DFT results

- In3AlAs4 (space group P-43m), La on In's site, an ordered alloy: r2SCAN+rVV10 QTAIM charge of the La atom with the defect in the 0 charge state 1.68 e
- La on Ru's site in a stack of amorphous HfO2 between Ru(0001) electrodes, 1.0 Å from the electrode's outer plane at interface 1, at a site bonded to 1 Hf + 9 Ru, 10.5×10¹³ per cm²: PBEsol (remark: one site in one model; the defect moves or rebonds away from this site) charge state of the La atom by Bader charge partitioning 1.37 e
- HfO4Si (space group #141), Hf-site La (La_Hf): r²SCAN QTAIM charge of the La atom with the defect in the -1 charge state 2.22 e
- LaCl3(10-10), top La atom (originally bonded to 8 Cl) carrying 2 PMe3, cell area 1.96 nm²: r2SCAN+rVV10 (remark: a state may be metastable) Bader charge q of the lanthanum atom 2.08 e, combined Bader charge of the ligands 0.21 e, La atom outward displacement 0.35 Å, d_min(La–surface) 2.87 Å, number of remaining La–surface bonds 7
- zinc-blende TeZn, Zn-site La (La_Zn): r2SCAN+rVV10 (remark: this charge state isn't settled) QTAIM charge of the La atom with the defect in the -1 charge state 1.53 e
- bare hexagonal La2O3(0001), top La atom (originally bonded to 6 O) carrying 1 acac (the surface has 1 H on its O atoms), 1.20 nm² cell: r2SCAN+rVV10 Bader charge q of the lanthanum atom 2.08 e, combined Bader charge of the ligands -0.84 e, La atom outward displacement -0.03 Å, d_min(La–surface) 2.31 Å, number of remaining La–surface bonds 6
- α-Ga2O3, Ga-site La (La_Ga): r²SCAN QTAIM charge of the La atom with the defect in the 0 charge state 2.10 e
- LaF3(0001), top La atom (originally bonded to 9 F) carrying 1 TMEDA (TMEDA = tetramethylethylenediamine), cell area 1.33 nm²: r2SCAN+rVV10 Bader charge q of the lanthanum atom 2.38 e, combined Bader charge of the ligands 0.10 e, La atom outward displacement 0.15 Å, d_min(La–surface) 2.45 Å, number of remaining La–surface bonds 9
- cubic BP, B-site La (La_B): r²SCAN QTAIM charge of the La atom with the defect in the +1 charge state 1.45 e, QTAIM charge of the La atom with the defect in the 0 charge state 1.43 e